How well do first-principles methods describe langasite-type Sr3Ga3NbSi2O14?

Density. Measurements give 4.65 g/cm³ (langasite type, single crystal, 298 K). Calculations give 4.63 g/cm³ with r²SCAN and 4.61 g/cm³ with HSE06.

Static dielectric constant. Measurements give 12.4 (langasite type, single crystal, along a, 298 K) and 21.9 (Ca3Ga2Ge4O14 type, single crystal, along c). Calculations give 14.4 with r²SCAN.